Simulation summary

Q: What does PBE give for W2Pt3Au3 (space group P4mm)?
A: The volume is 17 Å³/atom.

Task: estimate the PET-MAD-S 1.6 (machine-learned potential) result for HfCu (space group Pm-3m).
Answer: volume 17 Å³/atom

Task: estimate the HSE06@PBE result for the (010) surface of α-Bi2O3 (space group P21/c) (12.1 Å film).
Answer: electron affinity 2.7 eV

Task: estimate the r2SCAN result for zinc-blende aluminum monophosphide.
Answer: volume 21 Å³/atom

Task: estimate the HSEsol result for a sheet of Bi₂Te₃ (dibismuth tritelluride) (space group R-3m, no. 166) (number of layers: 1).
Answer: computed smallest direct gap 1.786 eV
In the lab, bulk Bi2Te3 (R-3m) shows a smallest direct gap of 0.18 eV.

Task: estimate the PET-OMat-S (machine-learned potential) result for MnP-type zirconium monotelluride(001) surface (10.6-Å-thick slab).
Answer: surface energy 0.9 J/m2

Task: estimate the PBE0@PBE result for MoSTe (space group Cm, no. 8).
Answer: computed smallest direct gap 2.336 eV

Q: What does LDA give for the (110) face of AlN (aluminium nitride) (space group Fm-3m, no. 225) (5.7-Å-thick slab)?
A: The ionization potential is 4.9 eV.
In the lab, AlN (P63mc) shows an ionisation energy of 9.5 eV (air-exposed epitaxial film, unchanged after sputter and anneal, synchrotron ARUPS).

Task: estimate the PBE result for NbAl(11-20) surface (space group P-6m2, no. 187) (10.3-Å-thick slab) (remark: doubtful).
Answer: density of states within about 0.2 eV of the Fermi level 0.794 states/eV per atom

Task: estimate the PBE result for the (110) surface of BeFeCoSi (space group F-43m) (3.8 Å film) (remark: doubtful).
Answer: work function 4.4 eV

Q: What does PBE give for Mn-site Cd (Cd_Mn) (site 1 of 2) in hausmannite (manganomanganic oxide) (sublattice concentration 1/12) (remark: not the ground state)?
A: The substitution energy is 0.7 eV.

Q: What does r2SCAN give for the (001) face of NaI (sodium iodide) (space group Fm-3m, no. 225) (12.8-Å-thick slab)?
A: The mean distance to the nearest neighbour is 3.185 Å, the distance between the film's outermost nuclei is 9.841 Å and the shortest distance between two atoms is 3.142 Å.

Task: estimate the PBE result for ordered Hf₀.₅Ti₀.₅Si₂(010) surface (space group Amm2, no. 38) (7.2-Å-thick slab).
Answer: density of states within about 0.2 eV of the Fermi level 0.711 states/eV per atom

Q: What does r2SCAN give for Sb-site S (S_Sb) in In₃P₂Sb (space group P3m1, no. 156) (sublattice concentration 1/4)?
A: The lattice constant a is 4.311 Å, the lattice constant c is 10.55 Å, the mean distance from the doped site to its 4 nearest neighbours is 2.672 Å and the change in volume per atom is -1.563 %.

Task: estimate the PBE result for a neutral missing Si atom (v_Si) (4-fold site) in ordered Ge₁.₅Si₁.₅N₄ (space group R-3m, no. 166) (28-site supercell) (remark: doubtful).
Answer: computed widest gap near the Fermi level 1.959 eV

Q: What does PBE give for PbGe(110) surface (space group F-43m, no. 216) (9.1-Å-thick slab)?
A: The mean distance to the nearest neighbour is 2.776 Å, the distance between the film's outermost nuclei is 7.548 Å and the shortest distance between two atoms is 2.752 Å.

Q: What does r2SCAN give for neutral B in an interstitial position (Bᵢ) in ScZnSi (space group P-6m2, no. 187) (36-site supercell)?
A: The density of states within about 0.4 eV of the Fermi level is 0.414 states/eV per atom.

Task: estimate the WC result for InGa5N6 (space group P3m1).
Answer: computed widest gap near the Fermi level 0.692 eV and computed gap between filled and empty levels 0.692 eV

Task: estimate the r2SCAN result for a neutral missing P atom (v_P) (site 5 of 6) in InAl₅P₆ (space group P3m1, no. 156) (48-atom supercell, referenced to the pure elements).
Answer: formation energy 4.6 eV

Q: What does HSE06@PBE give for Sb4Se3Te3 (space group Cm)?
A: The computed smallest direct gap is 0.224 eV.

Task: estimate the PBEsol result for WC-type niobium(III) nitride(11-20) surface (4.4-Å-thick slab).
Answer: surface energy 3.2 J/m2

Task: estimate the PBEsol result for ordered HgS₀.₈Se₀.₂(100) surface (space group I-4m2, no. 119) (6.3-Å-thick slab).
Answer: electron affinity 4.7 eV

Task: estimate the r2SCAN+D3(BJ) result for Na3Cl2Br (space group I4/mmm).
Answer: computed smallest direct gap 5.536 eV

Task: estimate the HSE06 result for Al-site Cd (Cd_Al) in ordered In₀.₅GaAl₀.₅O₃ (space group R3, no. 146) (sublattice concentration 1/4).
Answer: computed widest gap near the Fermi level 3.309 eV, computed gap between filled and empty levels 0.000 eV, net spin moment of the cell 1 μB and largest spin moment on one atom 0.144 μB

Q: What does PBE0@PBE give for rock-salt rubidium bromide(110) surface (space group Fm-3m, no. 225) (4.8-Å-thick slab)?
A: The electron affinity is 1.1 eV.

Q: What does LDA give for AlB₃P₂As₂(11-20) surface (space group R3m, no. 160) (6.8-Å-thick slab)?
A: The surface energy is 1.3 J/m2.

Task: estimate the PBE result for a sheet of ordered InI₀.₂₅Cl₀.₇₅ (remark: doubtful).
Answer: electron affinity 2.8 eV

Task: estimate the PW91 result for the (001) face of MgO (magnesium monoxide) (8.4-Å-thick slab).
Answer: surface energy 0.9 J/m2
Experimentally, the (001) surface of MgO (Fm-3m) has a surface energy of 1.15 J/m² (single crystal, (001) face, 298 K, in air, cleavage).

Q: What does LDA give for zinc-blende hafnium(IV) carbide(110) surface (space group F-43m, no. 216) (14.1-Å-thick slab)?
A: The electron affinity is 2.9 eV.

Task: estimate the PBEsol result for ordered Ba₀.₅Sr₀.₅Zr₀.₅Ti₀.₅O₃ (space group F-43m, no. 216).
Answer: volume 13 Å³/atom

Task: estimate the PBEsol result for In₃Ga₃Sb₅As (space group Cm, no. 8).
Answer: volume 30 Å³/atom

Task: estimate the PBE result for AgCuAl₂(11-20) surface (space group R3m, no. 160) (5.8-Å-thick slab).
Answer: density of states within about 0.2 eV of the Fermi level 0.385 states/eV per atom